Simulation summary

HSE06 on r2SCAN geometries run on amorphous In-Ga oxide (In:Ga = 1:2), Ga atom (bonded to 6 O at 1.92 to 2.16 Å), defect-free, quenched sample 8 (remark: such values missed their lab check; a learned potential made the glass) finished: quadrupole interaction constant C_Q of the ⁷¹Ga nucleus = 16.6 MHz
r2SCAN run on C (Fd-3m), Li on C's site, net spin 2 μB at charge -1 and 1 μB at charge -2 (remark: this method missed its lab check) finished: double acceptor level (1−/2−) above E_v = 2.83 eV, double acceptor level (1−/2−) below E_c = 1.53 eV
HSE06 run on α-Al₂O₃, Zr-for-Al substitution neighboring a Si-for-Al substitution, charge -1, spin 1/2, about C1 symmetry, nucleus: Al with 6 O at 1.71 to 2.15 Å, 3.38 Å from the atom with the most spin (remark: this charge is never the stable one; the isotropic part lacks core polarization) finished: aluminum-27 A-tensor principal value closest to zero = 15.2 MHz, intermediate-magnitude principal value of the ²⁷Al hyperfine tensor = 15.6 MHz, aluminum-27 A-tensor principal value with the largest magnitude = 18.5 MHz
transition-state theory on r2SCAN+rVV10 run on HfSiO₄ with an amorphous structure, reaction Hf-O + CH3OH → Hf-OCH3 + H-O of one molecule with one Hf-O bond, at one 2.19 Å bond picked as typical, with the attacked Hf bonded to 7 O, and the leaving O to 1 Si and 2 Hf at angles of 87° and 136° to the bond (remark: not checked against measurements; a learned potential made the glass; other bonds change too; the search is unsure in glasses with a metal; includes the molecule's move from another atom, where it may react more easily; the attacked bond doesn't fully break; no tunnelling or back reaction) finished: common logarithm of the rate constant in s⁻¹ at T = 400 °C, given a molecule neighboring the bond = -9.3, common logarithm of the rate constant in s⁻¹ at T = 900 °C, given a molecule neighboring the bond = -0.2
optB86b-vdW run on bilayer of GaSe-type Ga2SSe (S-Ga-Ga-Se from the bottom) in AbbA BaaB stacking, sites lettered from the bottom, anions in capitals (remark: not checked against measurements) finished: valence band maximum with respect to the top-surface vacuum level = -5.622 eV, E_C − E_vac,top = -3.941 eV
r2SCAN on HSE06 geometries run on rutile SnO₂, Mn-for-Sn substitution, charge -1, spin 2, about C2h symmetry, nucleus: Sn with 6 O at 2.01 to 2.09 Å, 3.16 Å from the atom with the most spin, mean of 2 alike (remark: the isotropic part lacks core polarization) finished: Fermi contact term of the ¹¹⁹Sn hyperfine interaction = -61.2 MHz, anisotropic ¹¹⁹Sn hyperfine coupling constant b (A∥ = a + 2b) = -1.46 MHz
LAK on r2SCAN geometries run on non-crystalline In–Ga–Zn oxide with [In]:[Ga]:[Zn] = 5:1:6, O atom (bonded to 1 In, 1 Ga and 1 Zn; 3.70 Å from the defect) at interstitial H (charge -1; as a hydroxyl; nearest metals Zn at 2.3 Å, Zn at 2.4 Å, Zn at 2.5 Å, In at 2.9 Å and Zn at 2.9 Å) (remark: such values missed their lab check; a learned potential made the glass; it may ionize in a larger cell; metals trap two of the electrons, and in HSE06 such forms are almost never as stable as charge +1; includes a lasting rearrangement of the glass) finished: ¹⁷O C_Q = 4.79 MHz
rev-vdW-DF2 run on reaction MoO2(acac)2* → MoO2(CH3C(O)CC(CH3)O)(acac)* + H* on Mo(110) precovered with 24.0 B per nm², 1.75 nm² cell, acac: acetylacetonate (remark: this method missed its lab check on clean surfaces' barriers; a ligand has nearly left the adsorbed molecule; the barrier may be too high, as the path starts above the reactants' lowest state; the search may have missed a lower arrangement of the layer) finished: forward activation barrier from the adsorbed reactant = 1.79 eV
HSE06 run on rutile GeO2 (P42/mnm), Al on Ge's site next to Al on Ge's site, charge 0, spin 1, about Cs symmetry finished: total spin-up minus spin-down population of the Al atoms = -0.02 electrons, total spin-up minus spin-down population of the Ge atoms = -0.03 electrons, total spin-up minus spin-down population of the O atoms = 2.05 electrons
DD-RSH-CAM run on GaAlSb₂ (gallium aluminum antimonide) (P-4m2, tetragonal), As-for-Ga substitution, an ordered alloy (remark: a charge may not be stable) finished: highest stable charge state = 2 e
r2SCAN run on cubic In₂O₃, W-for-In substitution neighboring a Mg-for-In substitution, charge +2, on the In site with 6 O at 2.18 Å and the In site with 6 O at 2.13 to 2.23 Å, atom: W with 6 O at 1.85 to 2.11 Å, part of the defect finished: W Bader charge q (ground state) = 3.01 e
r2SCAN+rVV10//rev-vdW-DF2 run on reaction Si2Cl6* → 2 SiCl3* on Co/Si-terminated CoSi(100) precovered with 0.6 iPr-dad per nm², 1.56 nm² cell, iPr-dad: 1,4-diisopropyl-1,4-diazabutadiene (remark: the same calculation in rev-vdW-DF2 missed its lab check on clean surfaces' barriers; the saddle is mainly another motion than the bond's breaking; the slab's lower magnetic state isn't used; the clean surface's cell may differ in width; further bonds break past the saddle) finished: change in transition-state energy from the clean surface, with both energies relative to the gas = 0.18 eV
PBEsol run on diffusion of the interstitial F along the (112)[1-10] symmetric tilt grain boundary in C11b MoSi2 (remark: not checked against measurements; some host atoms leave their sites in the lowest form) finished: migration activation energy E_a,m parallel to [1-10] = 1.56 eV
r2SCAN-D4//ωB97X-D3(BJ) run on reaction of W(NH₂)₃Cl₃ with NH₃ to form W(NH₂)₄Cl₂ and HCl in the gas phase (remark: the same calculation in ωB97M-V missed its lab check on activation energies) finished: enthalpy change at 298 K from the separated reactants to the singlet activated complex of step 2 of 2 = 30.5 kJ/mol
HSE06 run on near-interface V_Ga-H defect in an Al₂O₃/GaN(0001) stack, Ga-face GaN(0001)/Al₂O₃, interface no. 1, 3.4 Å on the GaN side (remark: one site in one model) finished: total spin magnetization in charge state -1 = 1 μB, distance from the H atom to its nearest bonded neighbor, N, in the -1 charge state = 1.028 Å, IAO-based partial atomic charge on H at total charge -1 = 0.33 e, largest Hirshfeld-projected spin on any one atom, an N atom, charge state -1 = 0.74 μB
PW6B95-D3(BJ)//ωB97X-D3(BJ) run on reaction of Ti(CH₃O)₂Cl₂ with CH₃OH to form Ti(CH₃O)₃Cl and HCl in the gas phase (remark: the same calculation in ωB97M-V missed its lab check on transition metals' reaction enthalpies) finished: ΔH_rxn at 298 K = 17.0 kJ/mol